DFT results

At the revPBE level, a 2D sheet of Y₄C₄I₃Br (remark: doubtful: it includes the strain energy of another functional's geometry) shows a mixing energy relative to isostructural YCBr and YCI sheets of 0.809 meV/atom.